When chromium(II) selenide in #225 (under 3 GPa) is calculated with PBEsol, the magnetic moment is 1.89 μ_B/atom. When GaAlS$_3$ in #148 is calculated with PBEsol, the elastic constant C$_{13}$ is 55.87 GPa, the elastic constant C$_{33}$ is 169.9 GPa, the elastic constant C$_{44}$ is 31.84 GPa, the ν$_{VRH}$ is 0.318, the aggregate compressional wave velocity V$_P$ is 6.459 km/s and the polycrystalline shear wave velocity is 3.334 km/s. We ran rev-vdW-DF2 on ZnGeO2 in P4mm and found that its electron effective mass m* is 0.87 m_e. When Pb$_2$BiVO$_6$ in #123 is calculated with PBEsol (remark: not the ground state), the density of states N(E) averaged over approximately E$_F$ ± 0.2 eV is 0.231 states/eV per atom, the degree of spin polarisation around E$_F$ is 75.82 % and the maximum atom-resolved spin moment is 0.944 μB. When Sn3GeSi2N8 in Pm (+1.5% biaxial strain in the (001) plane) is calculated with PBEsol, the lattice parameter a is 8.293 Å, the cell length b is 3.221 Å, the c-axis length is 8.229 Å, the calculated density is 5.142 g/cm3, the mean nearest-neighbour (NN) spacing is 1.838 Å and the shortest Sn–X distance (X in the first shell) is 1.985 Å. We ran MACE-MPA-0 (machine-learned potential) on Al$_3$NPAs in #156 (biaxial ε$_∥$ = +2%, (0001) plane) (remark: without LO-TO splitting) and found that its ω$_{max}$(Γ) is 659 cm-1. When Be$_{12}$Cr in #139 is calculated with PBEsol, the formation energy per atom is -0.05 eV per atom. When TiTaNbN$_3$ in #44 is calculated with SCAN, the density of states N(E) averaged over approximately E$_F$ ± 0.2 eV is 0.408 states/eV per atom. We ran PBEsol on Hf4Sn2SiGeO16 in P-4m2 (-3% uniaxial strain along [100], other dimensions held) (remark: doubtful: the cells may differ in a second way, such as a distortion that only some of them made, so their differences needn't come from the stated change) and found that its ΔE vs. the undeformed cell is 10.56 meV per atom and its σ (uniaxial, tension positive) is -10.45 GPa. We ran PBEsol on MgHgSe$_2$ in #156 and found that its V/N is 27.6 A^3/atom. When Ga$_2$CS in #160 is calculated with PET-OMat-S (machine-learned potential), the formation energy per atom is -0.05 eV per atom. When CdZnNCl in #156 is calculated with PET-OMat-S+D3(BJ) (machine-learned potential) (remark: without LO-TO splitting), the ω$_{max}$(Γ) is 591 cm-1.